[GGA-PBEsol] AgScInAl (Pmmm): D(E) averaged from about 0.2 eV below to about 0.2 eV above E_F = 0.523 states/eV per atom, Fermi-surface average of v_F = 6.092 10⁵ m/s
[rev-vdW-DF2] MoW2Se3Te3 (P3m1): D(E) averaged from about 0.2 eV below to about 0.2 eV above E_F = 0.368 states/eV per atom